At the r2SCAN meta-GGA level, TiCuP2 [P4/nmm] (remark: metallic, and in good metals electrons carry most of the heat) shows a κel at 300 K from the Wiedemann–Franz relation of 30 W/m-K, a K/G of 1.92, a vl of 6.63 km/s, a transverse elastic wave velocity vt of 3.68 km/s, a vm of 4.10 km/s, a ΘD of 511 K and a minimum phonon thermal conductivity of 1.4 W/m-K.
According to r2SCAN meta-GGA, Cu3SbS3 [P2_1/c] has a mean atoms-in-molecules (AIM) charge on Cu of 0.48 e, a mean atoms-in-molecules (AIM) charge on Sb of 1.18 e and a mean atoms-in-molecules (AIM) charge on S of -0.88 e.
At the r2SCAN meta-GGA level, CaNi5Cu7 [Imm2] (remark: metallic, and in good metals electrons carry most of the heat) shows a K/G of 2.37, a vl of 5.31 km/s, a transverse elastic wave velocity vt of 2.76 km/s, a vm of 3.09 km/s, a ΘD of 397 K and a minimum phonon thermal conductivity of 1.1 W/m-K.
According to r²SCAN+rVV10, BaLaAuS3 [Cmcm] has an absolute value of the nuclear quadrupole coupling constant of lanthanum of 19.7 MHz and a highest nuclear quadrupole resonance frequency of lanthanum of 4.23 MHz.
At the r2SCAN meta-GGA level, L21 Pd2TiAl (remark: metallic, and in good metals electrons carry most of the heat) shows a K/G of 5.34, a vl of 5.19 km/s, a transverse elastic wave velocity vt of 2.01 km/s, a vm of 2.28 km/s, a ΘD of 275 K and a minimum phonon thermal conductivity of 0.84 W/m-K.
At the r²SCAN+rVV10 level, La7PBr12 [R-3] shows a volume per atom of 34 Å^3/atom.
At the r²SCAN+rVV10 level, K3Na3SnI8 [R-3m] shows a mean Bader atomic volume of potassium of 22.5 Å^3, a mean Bader atomic volume of sodium of 10.3 Å^3, a mean Bader atomic volume of tin of 25.7 Å^3 and a mean Bader atomic volume of iodine of 57.0 Å^3.
According to r²SCAN+U, LaMo3(BO3)4 [R32] has a lanthanum electric field gradient (Vzz) of -6.02 ×10²¹ V/m², a La quadrupolar asymmetry parameter ηQ of 0.00, an absolute value of the nuclear quadrupole coupling constant of lanthanum of 30.0 MHz, a highest nuclear quadrupole resonance frequency of lanthanum of 6.43 MHz, a molybdenum electric field gradient (Vzz) of -1.96 ×10²¹ V/m² and a Mo quadrupolar asymmetry parameter ηQ of 0.44.